Formula; System; Functional; Remark; ⁷¹Ga NMR quadrupolar coupling parameter C_Q [MHz]
amorphous indium gallium oxide with an atomic In:Ga ratio of 1:5; "Ga atom (bonded to 5 O; 3.46 Å from the defect) at interstitial H (charge -1; as H on metal; nearest metals Ga at 1.5 Å, Ga at 2.7 Å, Ga at 2.8 Å, Ga at 2.9 Å and Ga at 3.1 Å)"; LAK on r2SCAN geometries; "such values missed their lab check; a learned potential made the glass; usually not the lowest form at this charge"; -18.6